DFT results

Formula	Symmetry	Method	Remark	Result
Ni₃NbO₆	P1̄, no. 2	r2SCAN+U	-	ρ 5.69 g/cm3; energy relative to competing phases 88 meV/atom
Sr₃IrO₅	P4/mbm, no. 127	DFT (r2SCAN)	-	ρ 6.69 g/cm3; energy relative to competing phases 30 meV/atom; cohesive energy per atom 5.32 eV per atom
Sc₂Se₃	Fddd, no. 70	DFT (r2SCAN)	-	E_f -1.97 eV per atom
Cs₅Ag₅ZnAs₄	P2/m, no. 10	hybrid DFT (HSE06)	-	calculated band gap 2.13 eV
CaCoCrWSe₆	P1̄, no. 2	DFT (r2SCAN)	the magnetic order is undecided	net magnetic moment μ 0.21 μ_B/atom
Th₄AuBi₂As	P4/mmm, no. 123	r2SCAN+rVV10	-	calculated band gap 0.00 eV
CuF₂·2H₂O	Pna2₁, no. 33	DFT (r2SCAN)	-	modulus of elasticity in shear 17 GPa; Young modulus 42 GPa
NiIr	P4/mmm, no. 123	r2SCAN with spin-orbit coupling in second variation	-	r2SCAN m_orb at the site with the largest local moment 0.003 Bohr magnetons